compound	space group	case	theory	remark	result
Ca3Ni2Ga3(0 1 0) surface	C2/m, #12	8.2 Å thick film	HSE06	-	density of states within about 0.2 eV of the Fermi level 0.358 states/eV per atom
FeCoPtNi(1 0 0) surface	I-4m2, #119	3.7 Å thick film	MS-B86bl	-	density of states within about 0.2 eV of the Fermi level 0.980 states/eV per atom; largest spin moment on one atom 3.212 μB
1T-PdSe2(11-20) surface	-	5.6 Å thick film	r2SCAN+rVV10	-	density of states within about 0.2 eV of the Fermi level 0.426 states/eV per atom
BaIr2PdGa4(11-20) surface	R-3m, #166	10.6 Å thick film	r2SCAN	doubtful	density of states within about 0.2 eV of the Fermi level 0.466 states/eV per atom